Computed values

formula & case & theory & remark & O-O bond length [Å] & highest harmonic wavenumber of the defect's atoms, with the host held [cm-1] & mean Bader charge of that O [e] \\
\hline
oxygen interstitial (O_i) in a-InGaZnO$_4$ quenched at a rate of 3 K/ps & charge 0, as a peroxide ion, with O bonded to Ga at 2.04 Å, Zn at 2.13 Å, In at 2.27 Å, and O bonded to In at 2.16 Å, In at 2.20 Å & DFT-r2SCAN & a learned potential made the glass & 1.453 & 937 & -0.71 \\